First-principles data

formula, symmetry, theory, result
intermetallic La₃AuIn₂, "P4/mmm, #123", vdW-DF2, N(E) within ~0.2 eV of EF 1.069 states/eV per atom
intermetallic LiNbOsPb, "F4̄3m, #216", HSE06 hybrid DFT, computed bandgap 1.00 eV
NaTlInNbTe₄, "I222, #23", PET-OMat-S (machine-learned potential), softest optical mode frequency at q = 0 (negative if unstable) 24.17 cm⁻¹
intermetallic TaW₂Mo₃, "P4/mmm, #123", PET-MAD-S 1.6 (machine-learned potential), stiffness matrix element C44 94.61 GPa; Poisson's ratio (Voigt–Reuss–Hill average) 0.293; longitudinal sound velocity vl (polycrystalline) 4.865 km s⁻¹; isotropic aggregate VS 2.634 km s⁻¹; Debye temperature from elastic wave velocities 346.1 K